At the r2SCAN+rVV10 level, the band of the rock of CH3 bonded to N (the 3rd highest in wavenumber of 3 such; 2 modes per cell) at the reacting site before the step O-H* + O-SiMe2(NMe2)* → (O)2SiMe2* + HNMe2 (earlier: SiMe2(NMe2)2 binds at O-H and loses NMe2 as HNMe2) on (0001)-oriented α-Al<sub>2</sub>O<sub>3</sub> with a hydroxylated surface (15.3 bridging OH sites/nm²) (simulation cell of 1.4 nm²) (remark: such values missed their lab check in r2SCAN+rVV10) shows an intensity-weighted ⟨ν̃_harm⟩ of 1091 cm^-1 and a harmonic vibrational frequency upon H-to-D isotopic substitution of 839 cm^-1.

At the r2SCAN+rVV10 level, the band of the scissor of NH2 bonded to Si (the lower in wavenumber of 2 such; one mode per cell) at the reacting site after the step N-H* + Hf(NMe2)4 → N-Hf(NMe2)3* + HNMe2 on β-Si<sub>3</sub>N<sub>4</sub>(10-10) with 4.5 NH<sub>2</sub>/nm² and 4.5 NH/nm² (simulation cell of 1.3 nm²) (remark: such values missed their lab check in r2SCAN+rVV10; the product may have lower forms) shows an ω<sub>harm</sub> of 1563 cm^-1 and a harmonic vibrational frequency upon H-to-D isotopic substitution of 1171 cm^-1.

At the r2SCAN+rVV10 level, the band of the Si-H stretch of SiH bonded to two Cl and Ge (one mode per cell) at the reacting site after the step SiHCl3(g) → SiHCl2* + Cl* (at two bonded surface atoms (bare Ge and bare Ge)) on otherwise H-terminated Si(110) (simulation cell of 1.3 nm²) (remark: the product may have lower forms) shows an ω<sub>harm</sub> of 2253 cm^-1, a fundamental frequency in the Morse oscillator model of 2173 cm^-1 and a harmonic vibrational frequency upon H-to-D isotopic substitution of 1621 cm^-1.

According to r2SCAN+rVV10, the band of the rock of CH3 bonded to Si (the 2nd highest in wavenumber of 3 such; one mode per cell) at the reacting site after the step O-H* + SiMe3(OEt) → O-SiMe2(OEt)* + CH4 on α-cristobalite SiO<sub>2</sub>(101) slab bearing 4.9 single silanols (≡Si-OH) per square nanometer of surface (simulation cell of 1.6 nm²) (remark: such values missed their lab check in r2SCAN+rVV10; the product may have lower forms) has an ω<sub>harm</sub> of 732 cm^-1 and a harmonic vibrational frequency upon H-to-D isotopic substitution of 568 cm^-1.